DFT results

crystal, symmetry, method, calculated Eg [eV], experiment
GaAl3As4, R3m, TPSS, 1.38, "Ga0.25Al0.75As (alloy, F-43m): band gap = 2.0 eV (300 K, indirect, Schottky barrier photoresponse)"
zinc-blende InP, F-43m, DFT (PBE), 0.44, band gap = 1.35 eV (cubic (-43m))